Computed values

Task: estimate the r²SCAN + SOC result for negative charge carriers (e⁻) in orthorhombic LiBr·H2O [Cmcm].
Answer: thermoelectric power at 300 K and a carrier density of 1e+18 cm⁻³ -375 μV/K, thermoelectric power at 300 K and a carrier density of 1e+19 cm⁻³ -187 μV/K and thermoelectric power at 300 K and a carrier density of 1e+20 cm⁻³ -56 μV/K

Task: estimate the r2SCAN meta-GGA result for monoclinic Mo5V2 [C2/m].
Answer: intraband plasma frequency Ω_p 7.1 eV, rms electron speed at E_F 0.74 ×10⁶ m/s, electron–phonon coupling-weighted log-average phonon energy ħω_log 25 meV, Allen–Dynes root-mean-square phonon frequency ω_2 27 meV, electron-phonon coupling constant λ times mean square phonon energy 200 meV² and phonon energy at which the cumulative electron-phonon coupling λ(ω) reaches half its total 27 meV

Task: estimate the r2SCAN meta-GGA result for orthorhombic Ga4CaBaO8 [Imm2].
Answer: bandgap temperature coefficient dE_g/dT at 300 K -1.14 meV/K, energy gap shift due to zero-point motion -489 meV, band-gap renormalisation ΔE_g at T = 300 K -702 meV, thermal shift of the energy gap on going from 0 to 300 K -213 meV and average high-frequency dielectric constant ε_∞ 3.30

Q: What does r²SCAN and HSE06 give for hexagonal GdScO3 (gadolinium scandate) [P6_3/mmc]?
A: The static dielectric constant is 20.6.
Measurements on GdScO3 (orthorhombic perovskite, Pnma) find a static permittivity of 21 (single crystal, 298 K).